## CsGdS₂ (No. 194)
r2SCAN+rVV10 results
hole mass (in the ab plane): 1.0 m_e
hole mass (along c): 9.7 m_e

## Sc₂MnB₆ (No. 55)
r²SCAN results
mean Bader basin volume (Sc): 9.1 Å³
mean Bader basin volume (Mn): 9.7 Å³
mean Bader basin volume (B): 9.1 Å³

## EuTmCuS₃ (No. 63)
r²SCAN results
formation energy: -1.94 eV per atom

## MgRhCuIn (Pmmm)
r²SCAN results
quadrupole coupling size (In): 184 MHz
highest NQR line (In): 30.7 MHz